Crystal	System	Functional	Remark	Result
peroxide O-O dimer (self-trapped holes, defect charge +2) in amorphous In-Zn-O (2:1 In:Zn)	at most a few Å from an O site at E_VBM, starting coordination 4 × Zn (r = 1.89, 1.90, 1.94, 2.02 Å)	DFT-r2SCAN	a learned potential made the glass; not checked against measurements, and a related check on crystals missed; a single hole may be bound too weakly; one site in one model; includes a lasting rearrangement of the glass; a lower form of another sort isn't counted; the holes would rather be in the valence band	effective Hubbard correlation energy U of the defect -0.79 eV
interstitial O in amorphous In-Ga-Zn-O with an In:Ga:Zn atomic ratio of 2:1:1	at a site where it rests at charge 0 as a peroxide ion, with O bonded to In at 2.25 Å, In at 2.38 Å, In at 2.43 Å, and O bonded to In at 2.27 Å, Ga at 2.34 Å, In at 2.47 Å	DFT-r2SCAN	a learned potential made the glass; not checked against measurements, and a related check on crystals missed; a single hole may be bound too weakly; one site in one model; includes a lasting rearrangement of the glass	effective Hubbard correlation energy U of the defect -0.34 eV
N-for-O substitution in amorphous Ga-Zn oxide with 2 Ga to every 1 Zn	at an O site with original Ga–O bond lengths of 1.87, 1.90 and 1.94 Å	DD-PBE0	a learned potential made the glass; not checked against measurements, and a related check on crystals missed; a single hole may be bound too weakly; one site in one model	effective Hubbard correlation energy U of the defect 0.57 eV
interstitial O2 in a-InGaZnO with In:Ga:Zn = 1:2:1	void-adjacent site, q = 0 geometry: triplet O2, d(O–Zn) = 2.37 Å, no metal bond on the second O	HISS	a learned potential made the glass; not checked against measurements, and a related check on crystals missed; one site in one model; includes a lasting rearrangement of the glass	effective Hubbard correlation energy U of the defect -0.07 eV
Ga vacancy near the interface of Al2O3 on GaN(0001)	d = 1.6 Å from interface 2 into GaN, (000-1) N-face of GaN abutting Al2O3, NN: 4 N	DFT-r2SCAN	one site in one model; the same calculation in HSE06 missed its lab check	effective correlation energy U for defect charge q = -1 0.58 eV
N on O's site in amorphous In-Ga oxide (In:Ga = 2:1)	at an O site originally bonded to In at 2.12 Å, In at 2.15 Å, In at 2.24 Å, In at 2.26 Å	HSE06 (relaxed in HSE06)	a learned potential made the glass; not checked against measurements, and a related check on crystals missed; one site in one model	effective Hubbard correlation energy U of the defect -0.47 eV
V_N near the SiO2/Si3N4 interface	d = 4.6 Å from interface 1 into a-Si3N4, local coordination 3 × Si	TASK	one site in one model; not converged with the cell's size; the same calculation in HSE06 missed its lab check	effective correlation energy U for defect charge q = +1 2.29 eV; effective correlation energy U for defect charge q = 0 1.08 eV; effective correlation energy U for defect charge q = -2 1.05 eV
near-interface Ge vacancy in SiO2/Si0.75Ge0.25(001) (Si0.75Ge0.25 pseudomorphic to Si)	depth in Si0.75Ge0.25 = 2.1 Å relative to interface 1, first-shell neighbours 1×Ge, 3×Si	HISS	one site in one model; the defect moves or rebonds away from this site; includes a wider rearrangement of the stack; not converged with the cell's size; the same calculation in HSE06 missed its lab check	effective correlation energy U for defect charge q = +1 0.27 eV
oxygen vacancy (V_O) close to the interface between amorphous Al2O3 and amorphous SiO2	d = 2.6 Å from interface 1 into a-Al2O3, local coordination 3 × Al	HISS	one site in one model; the same calculation in HSE06 missed its lab check	effective correlation energy U for defect charge q = 0 2.15 eV
interstitial O in amorphous In-Ga-Zn-O with an In:Ga:Zn atomic ratio of 4:2:3	at a site where it rests at charge 0 as a peroxide ion, with O bonded to Ga at 1.96 Å, In at 2.19 Å, and O bonded to In at 2.09 Å, Zn at 2.19 Å, In at 2.64 Å	HSE06 (relaxed in HSE06)	a learned potential made the glass; not checked against measurements, and a related check on crystals missed; one site in one model; includes a lasting rearrangement of the glass	effective Hubbard correlation energy U of the defect 0.09 eV
interstitial O in amorphous In-Ga-Zn-O with an In:Ga:Zn atomic ratio of 2:1:2	local structure when q = 0: peroxide unit, one O bound to Zn/In at 1.95/2.14 Å, the other to In/In at 2.17/2.34 Å	HSE06 (relaxed in HSE06)	a learned potential made the glass; not checked against measurements, and a related check on crystals missed; one site in one model	effective Hubbard correlation energy U of the defect -0.83 eV
interstitial C near the interface of SiO2 on 4H-SiC(11-20)	2.2 Å into the amorphous SiO2 from interface 1, bonded to 1 O + 1 Si at charge +2, bonded to 1 O + 2 Si at charge -2	DFT-r2SCAN	one site in one model; includes a wider rearrangement of the stack; the same calculation in HSE06 missed its lab check	effective correlation energy U for defect charge q = 0 2.90 eV
O vacancy near the interface of the (001) face of monoclinic HfO2 on amorphous SiO2	0.2 Å into the monoclinic HfO2 from interface 1, at a site bonded to 2 Hf + 1 Si	DFT-r2SCAN	one site in one model; the same calculation in HSE06 missed its lab check	effective correlation energy U for defect charge q = 0 2.50 eV
V_O near the orthorhombic Hf0.5Zr0.5O2(100)/amorphous SiO2 interface	d = 5.8 Å from interface 2 into a-SiO2, local coordination 2 × Si	HISS	one site in one model; the same calculation in HSE06 missed its lab check	effective correlation energy U for defect charge q = +1 -0.37 eV
molecule of O2 occupying an interstice of a low-density amorphous InGaZnO4 network (mass density 5.53 g/cm³)	void-adjacent site whose q = 0 configuration is triplet O2 bound end-on to Zn, O–Zn = 2.38 Å, distal O not metal-bound	DD-PBE0	a learned potential made the glass; not checked against measurements, and a related check on crystals missed; one site in one model	effective Hubbard correlation energy U of the defect 0.41 eV
nitrogen substituting for oxygen in amorphous indium gallium zinc oxide (In:Ga:Zn = 1:3:2)	at an O site with original Ga–O bond lengths of 1.87, 1.87 and 1.88 Å	HISS	a learned potential made the glass; not checked against measurements, and a related check on crystals missed; a single hole may be bound too weakly; one site in one model	effective Hubbard correlation energy U of the defect 1.12 eV
self-trapped-hole peroxide state (q = +2) in a-In-Ga-Zn-O with In:Ga:Zn = 3:1:1	on atoms no more than a few Å from an O site at the VB top that originally had Zn–O bonds of 1.88 and 1.97 Å and one In–O bond of 2.09 Å	DFT-HSE06	a learned potential made the glass; not checked against measurements, and a related check on crystals missed; a single hole may be bound too weakly; one site in one model	effective Hubbard correlation energy U of the defect -0.55 eV
interstitial O in amorphous In-Ga-Zn oxide (In:Ga:Zn = 5:1:6)	at a site where it rests at charge 0 as a peroxide ion, with O bonded to Zn at 2.00 Å, In at 2.18 Å, and O bonded to Zn at 2.05 Å, In at 2.20 Å, In at 2.34 Å	DFT-r2SCAN	a learned potential made the glass; not checked against measurements, and a related check on crystals missed; a single hole may be bound too weakly; one site in one model; includes a lasting rearrangement of the glass	effective Hubbard correlation energy U of the defect -0.33 eV
nitrogen substituting for oxygen in amorphous indium gallium zinc oxide (In:Ga:Zn = 1:1:4)	site average	HSE06 (relaxed in HSE06)	a learned potential made the glass; not checked against measurements, and a related check on crystals missed	effective Hubbard correlation energy U of the defect 0.22 eV
interstitial O in amorphous Ga-Zn oxide (Ga:Zn = 5:1)	at a site where it rests at charge 0 as a peroxide ion, with O bonded to Zn at 2.05 Å, Ga at 2.11 Å, Ga at 2.34 Å, and O bonded to Ga at 1.83 Å	DFT-HSE06	a learned potential made the glass; not checked against measurements, and a related check on crystals missed; a single hole may be bound too weakly; one site in one model	effective Hubbard correlation energy U of the defect -0.55 eV
interstitial O2 in a-InGaZnO with In:Ga:Zn = 10:1:1	site bordering a void, geometry at charge 0: spin-triplet O2, both O atoms without metal bonds	DFT-r2SCAN	a learned potential made the glass; not checked against measurements, and a related check on crystals missed; one site in one model; includes a lasting rearrangement of the glass	effective Hubbard correlation energy U of the defect 0.42 eV
Ge dangling-bond defect of the Ge_2O≡Ge type near the interface of GeO2 on Ge(001)	0.8 angstroms inside the germanium from interface 1	DFT-r2SCAN	one site in one model; the same calculation in HSE06 failed its lab check on Si and SiC	effective correlation energy U for defect charge q = 0 0.30 eV
interstitial O2 in a-InGaZnO with In:Ga:Zn = 3:2:1	void-adjacent site whose q = 0 configuration is triplet O2 bound end-on to In, O–In = 2.58 Å, distal O not metal-bound	HSE06 (relaxed in HSE06)	a learned potential made the glass; not checked against measurements, and a related check on crystals missed; one site in one model	effective Hubbard correlation energy U of the defect 0.39 eV
N-for-O substitution in amorphous In-Ga oxide with 3 In to every 1 Ga	on a fourfold-coordinated O site with Ga (1.89, 1.98 Å) and In (2.15, 2.45 Å) neighbors in the defect-free host	HISS	a learned potential made the glass; not checked against measurements, and a related check on crystals missed; a single hole may be bound too weakly; one site in one model	effective Hubbard correlation energy U of the defect -0.66 eV
N vacancy near the interface of Al0.25Ga0.75N strained in-plane to the GaN(0001) lattice	6.1 Å into the Al0.25Ga0.75N from interface 1, the Ga-face (0001) of GaN against Al0.25Ga0.75N, site bonded to 1 Al + 3 Ga	DFT-HSE06	one site in one model; this method missed its lab check	effective correlation energy U for defect charge q = +2 -0.09 eV; effective correlation energy U for defect charge q = +1 2.70 eV; effective correlation energy U for defect charge q = 0 0.16 eV
near-interface V_O in a HfO2/SiO2/Si(001) heterostructure	2.2 Å into amorphous SiO2 from interface 4, the lower (001) face of Si against SiO2, site bonded to 2 Si	HISS	one site in one model; a nearby site is lower; a lower state of another sort isn't counted; the same calculation in HSE06 missed its lab check	effective correlation energy U for defect charge q = +1 0.42 eV
extra H atom at an interstitial site near the amorphous Al2O3/amorphous In3GaZn2O8 interface	on the a-Al2O3 side, 5.8 Å from interface 1, bonds: 1 O at charge +1, 2 Al at charge -1	DFT-r2SCAN	one site in one model; its depth differs with its charge; the same calculation in HSE06 missed its lab check	effective correlation energy U for defect charge q = 0 -3.01 eV
O interstitial in amorphous In-Zn-O (In:Zn = 1:3)	at a site where it rests at charge 0 as a peroxide ion, with O bonded to Zn at 1.98 Å, In at 2.18 Å, and O bonded to Zn at 1.94 Å, Zn at 2.08 Å, In at 2.27 Å	HISS	a learned potential made the glass; not checked against measurements, and a related check on crystals missed; a single hole may be bound too weakly; one site in one model; includes a lasting rearrangement of the glass	effective Hubbard correlation energy U of the defect -1.00 eV
an N vacancy near the interface of Si3N4 on the polar faces of GaN	3.7 Å into the amorphous Si3N4 from interface 1, the Ga face, (0001), of GaN against Si3N4, at a site bonded to 3 Si	HISS	one site in one model; the defect moves or rebonds away from this site; includes a wider rearrangement of the stack; not converged with the cell's size; the same calculation in HSE06 missed its lab check	effective correlation energy U for defect charge q = 0 -0.75 eV
an O vacancy near the interface of SiO2 on Si(111)	3.8 Å into the amorphous SiO2 from interface 2, at a site bonded to 2 Si	TASK	one site in one model; the same calculation in HSE06 missed its lab check	effective correlation energy U for defect charge q = +1 -1.57 eV
oxygen vacancy (V_O) close to the interface between amorphous SiO2 and amorphous InGaZnO4	a-InGaZnO4 side, 6.4 Å from interface 1, local coordination 1 Ga + 1 In + 1 Zn	DFT-r2SCAN	one site in one model; a nearby site is lower; a lower state of another sort isn't counted; a lower structure may be missing; the same calculation in HSE06 missed its lab check	effective correlation energy U for defect charge q = +1 -0.78 eV
nitrogen substituting for oxygen in amorphous indium gallium zinc oxide (In:Ga:Zn = 2:1:3)	oxygen site, original nearest neighbors: Ga 1.78 Å, Zn 1.88 Å, Zn 1.97 Å	DFT-HSE06	a learned potential made the glass; not checked against measurements, and a related check on crystals missed; a single hole may be bound too weakly; one site in one model	effective Hubbard correlation energy U of the defect 0.31 eV